DFT results

GaAl2Sb3 (space group Cm), (010) surface, 6.5 Å film by MACE-MPA-0 (machine-learned potential) => surface energy γ 0.5 J m-2
Cu2InAlO4 (space group R-3m), Zn substituting for Al, 1 in 4 by MACE-MPA-0 (machine-learned potential) => energy of substitution 3.7 eV
HfWO4 (space group Cmmm), (010) facet, 10.5 Å film by r2SCAN meta-GGA (remark: doubtful: it includes the strain energy of another functional's geometry) => surface energy γ 1.0 J m-2
SnSi3 (space group P-6m2), point defect Sb_Si (next to 4 Si), 1 in 24 by DFT (PBE) => density of states within about 0.4 eV of the Fermi energy 0.142 states/eV per atom
Li3GdAg4 (space group Im-3m) by DFT (PBEsol) => spin polarisation in the vicinity of the Fermi level -38.83 %, maximum spin magnetic moment on a single atom 6.841 μ_B
gallium(III) antimonide-I, (110) facet, 8.8 Å film by DFT (PBE) => mean NN distance 2.677 Å, film thickness (nucleus to nucleus) 7.170 Å, smallest interatomic separation 2.665 Å
TiTaNbC3 (space group I4mm) by DFT (PBE) => a-axis lattice constant 3.140 Å, c lattice constant 13.29 Å, mass per unit volume 9.068 g/cm^3, mean NN distance 2.180 Å, smallest interatomic separation 2.171 Å
1T-PtSSe, 2D sheet, 4 layers by DFT (PBE) (remark: doubtful) => work function 5.6 eV
chromium silicon tritelluride (space group R-3), 2D sheet, 1 layer by PBE+D3(BJ) => ΔHf -0.1 eV/atom
Al2CS (space group R3m), (11-20) facet, 13.8 Å film by DFT (PBE) => E_vac − E_CBM 3.9 eV
fluorite-type cobalt disilicide (space group Fm-3m), (111) facet, 15.5 Å film by DFT-LDA (remark: doubtful: it includes the strain energy of another functional's geometry) => surface energy γ 1.8 J m-2
LaSc2GaO6 (space group R3) by MACE-MPA-0 (machine-learned potential) => arithmetic mean of the Voigt and Reuss shear moduli 62.12 GPa, polycrystalline Young's modulus (Hill) 163.1 GPa, stiffness matrix element C11 265.4 GPa, stiffness matrix element C12 131.9 GPa, stiffness matrix element C13 85.06 GPa, stiffness matrix element C33 198.5 GPa
NbHfSe2Te2 (space group P2/m) by rev-vdW-DF2 => avg. interlayer spacing 6.573 Å
rhombohedral lithium metaniobate (space group R3c), (11-20) facet, 7.7 Å film by HSE06@PBE => ionization potential 8.3 eV
rock-salt magnesium selenide (space group Fm-3m), (001) facet, 13.6 Å film by PW91 => theoretical VBM–CBM gap 1.9 eV [lab value: bulk MgSe (zinc blende, F-43m): band gap = 4.05 eV (300 K)]
FeB-type hafnium monosilicide, (100) facet, 3.4 Å film by DFT (PBE) => surface energy γ 2.4 J m-2